At the vdW-DF3-opt2 level, SRO in P6_3mc (at 15 GPa) shows an electronic density of states near the Fermi level (within about 0.2 eV) of 0.681 states/eV per atom. At the HSE12s level, Pd6MnTi in P4/mmm shows an electronic density of states near the Fermi level (within about 0.2 eV) of 0.454 states/eV per atom, a DOS spin polarization near E_F of -15.84 % and a largest single-site spin moment (m_max) of 4.563 μB. At the PBEsol level, MnPt7 in Cmmm (-1.5% biaxial strain in the (001) plane) shows an electronic density of states near the Fermi level (within about 0.2 eV) of 1.217 states/eV per atom, a DOS spin polarization near E_F of 21.46 %, a largest single-site spin moment (m_max) of 3.583 μB, a strain energy of 6.319 meV per atom and an average in-plane stress (tensile positive) of -4.763 GPa. At the PBEsol level, Au2In3P5 in P4/mmm shows an electronic density of states near the Fermi level (within about 0.2 eV) of 0.448 states/eV per atom.